Computed values

vanadium titanium oxide (V$_{2}$TiO$_{5}$) (Cmcm), (001) facet, slab thickness = 14.6 Å
functional: r²SCAN
magnetic moment: 0.50 Bohr magnetons per atom

cobalt nickel boride (Co$_{2}$NiB) (I$\bar{4}$)
functional: GGA-PBEsol
magnetic moment: 0.64 Bohr magnetons per atom

magnesium chromium oxide (Mg$_{2}$Cr$_{2}$O$_{7}$) (C2/m)
functional: LDA
magnetic moment: 0.18 Bohr magnetons per atom

ScMnSi, (100) film, about 8 Å thick (on the ordered crystal's own axes), with Cr for the outermost Mn
functional: r²SCAN
magnetic moment: 0.94 Bohr magnetons per atom

neodymium cobalt germanide (NdCoGe$_{2}$) (Cmcm)
functional: PBEsol+SOC
magnetic moment: 0.79 Bohr magnetons per atom

VGaMgS$_{3}$Se (Cm)
functional: r²SCAN
magnetic moment: 0.29 Bohr magnetons per atom

MoKCs$_{2}$Br$_{4}$Cl$_{2}$ (I4/mmm)
functional: LDA
magnetic moment: 0.30 Bohr magnetons per atom

barium cobalt nitride (BaCo$_{2}$N$_{2}$), thin film exposing the (101) face, ≈8-Å-thick layer with the outermost Co substituted by Cu, indices in the ordered crystal's lattice basis
functional: WC
magnetic moment: 0.12 Bohr magnetons per atom

silver molybdenum bromide (Ag$_{2}$MoBr$_{6}$) (R$\bar{3}$), two-dimensional (2D) nanosheet, 2 layers thick
functional: r²SCAN
magnetic moment: 0.22 Bohr magnetons per atom

Tl2CrFCl3 (Immm)
functional: HSE
magnetic moment: 0.57 Bohr magnetons per atom

CoAsO$_{4}$(110) surface (Imma), slab thickness = 4.0 Å
functional: r²SCAN
magnetic moment: 0.33 Bohr magnetons per atom

PdNi$_{4}$ intermetallic, thin film exposing the (110) face, thickness ≈ 8 Å, indexed as {210} in the underlying cubic cell, Fe substituted for the outermost Ni
functional: HSE
magnetic moment: 1.29 Bohr magnetons per atom